GaAlSbAs (R3m) was studied in WC (remark: doubtful: it includes the strain energy of another functional's geometry), where its energy relative to the composition-weighted average of GaAlSb2 and GaAlAs2 in their R3m forms equals 18.17 meV per atom.